Simulation summary

HSE06 gives P vacancy near the pseudomorphic In0.5Ga0.5As/InP(001) interface (2.3 Å into the InP from interface 1, site bonded to 4 In) (remark: one site in one model; one charge is only metastable; this method missed its lab check; includes rebonding) a ΔQ = (Σ m_i ΔR_i²)^½ between charge states +3 and +1 of 18.2 amu^½ Å.
B2GP-PLYP-D3(BJ)//ωB97X-D3(BJ) predicts that the gas-phase dissociative ionization e⁻ + LaH(NEtMe)2 → La(NEtMe)2 + H⁺ + 2 e⁻ (remark: not checked against measurements) has a minimum energy thermochemically required for the reaction at 0 K of 16.41 eV.
HSE06 on r2SCAN geometries gives a Ga atom (bonded to 6 O; 2.61 Å from the defect) at interstitial H (charge -1; as a hydroxyl; nearest metals Ga at 2.5 Å, Ga at 2.6 Å, Ga at 2.9 Å, Ga at 3.2 Å and Ga at 3.2 Å) in non-crystalline Ga2O3 (remark: such values missed their lab check; a learned potential made the glass; it may ionize in a larger cell; metals trap two of the electrons) a ⁷¹Ga quadrupole coupling constant (C_Q) of -10.5 MHz.
DD-r2SCAN gives the complex formed by Y on the Hf site and an O-site vacancy in HfSiO4 in I41/amd (ground-state configuration in each charge state) (remark: not checked against measurements) a charge-state +1 relaxation volume, Fermi level pinned to the valence band edge of 7.9 Å^3, a ΔV_rel (q = +1, E_F = E_C) of 11.8 Å^3, a biaxial strain coefficient of the formation energy ((001) plane, tensile strain positive) in charge state +1, Fermi energy at the valence-band maximum of -138 meV/%, a strain sensitivity of the defect formation energy under [100] uniaxial tensile stress, signed minimum over orientations (q = +1, Fermi level at VBM) of -119 meV/% and a max. dE_f/dε over orientations (uniaxial stress ∥ [100], tensile ε > 0, q = +1, E_F = E_VBM) of -12 meV/%.
HSE06 gives the complex formed by Ba on the Hf site and N on the O site in monoclinic HfO2 in P21/c (q = +2, S = 1/2, 3-fold coordinated O site with a mean Hf–O distance of 2.08 Å, approximate C1 symmetry) a net spin magnetization summed over all Ba sites of 0.00 electrons, a net spin magnetization summed over all Hf sites of 0.03 electrons, a net spin magnetization summed over all N sites of 0.62 electrons and a net spin magnetization summed over all O sites of 0.35 electrons.
r2SCAN ΔSCF predicts that a Ga atom (with a share of the trapped electrons; neighbours O at 1.89, 1.91, 2.08 and 2.08 Å; nearest metal In at 2.66 Å; 1.85 Å from the defect) at an O vacancy (charge 0; the missing O was bonded to 1 In and 2 Ga; nearest metals In at 1.8 Å, Ga at 1.8 Å, Ga at 2.7 Å, Ga at 3.0 Å and In at 3.6 Å) in amorphous indium gallium oxide with an atomic In:Ga ratio of 2:1 (remark: not checked against measurements; a learned potential made the glass; the structure isn't a minimum in HSE06; it may ionize in a larger cell) has a Ga 2p BE shift vs. mean Ga BE of the defect-free film of -0.53 eV.
LDA on PBEsol geometries predicts that Hf randomly substituted for Mo in Mo in Im-3m (12.0 defects per 100 lattice sites) has a g(E_F), electronic density of states per atom at the Fermi level of 0.53 states/(eV atom).
r2SCAN on HSE06 geometries predicts that Cd on the Si site in 4H-SiC (4H polytype, charge state 0, S = 1, hexagonal Si site, approximately Cs symmetry) (remark: such values missed their lab check; not corrected for spin contamination; values under 150 MHz may be the supercell's) has a spin-spin contribution to the zero-field splitting D of 1673 MHz and a spin-spin ZFS parameter abs(E_SS) of 75 MHz.
HISS gives substitutional F at the O site in a-InGaZnO with In:Ga:Zn = 2:1:3 (O site, pre-defect nearest-neighbor distances 2.05 Å (In), 2.16 Å (Zn), 2.28 Å (In), 2.29 Å (In)) (remark: a learned potential made the glass; not checked against measurements; one site in one model) a Fermi level, counted upwards from the conduction band minimum, at which the ion takes two electrons and parts into a neutral O vacancy and a distant ion (charge +1) of 0.57 eV.
rev-vdW-DF2 gives an ordered monolayer of the phosphonic acid C4H11O3P (R-PO(OH)2 → RPO3* + H2, R = butyl) on pristine Pt(111) (Γ = 4.28 molecules nm⁻², 2/cell) (remark: this kind of calculation missed its lab check; such changes were mostly too negative) a work function change upon coating of -1.61 eV.
DD-PBE0 on HSE06 geometries gives the complex formed by F on the O site and N on the O site in theta-Al2O3 in C2/m (charge +1, spin 1/2, on the O site with 3 Al at a mean 1.83 Å and the O site with 3 Al at a mean 1.79 Å, about C1 symmetry, nucleus: Al with 3 O at 1.75 to 1.79 Å and 1 N at 1.84 Å, 1.84 Å from the atom with the most spin) a ²⁷Al nuclear quadrupole coupling constant (NQCC) of 5.24 MHz and a Voronoi spin population of the atom of 0.003 electrons.
PBEsol gives a kink in the A-type step on the (111) surface of Co in Fm-3m (kinked (9 7 13) surface without reconstruction, kink separation 6.1 Å, terraces of width 8.2 Å, 11-coordinate cobalt atom counting bonds up to 2.94 Å) a z − z_bulk (z along the outward normal of the vicinal surface) of 0.05 Å, a mean bond-length relaxation (d − d_bulk)/d_bulk of -0.3 %, a centroid of the occupied d-projected DOS with respect to E_F of -2.28 eV and an atomic magnetic moment of 1.66 μB.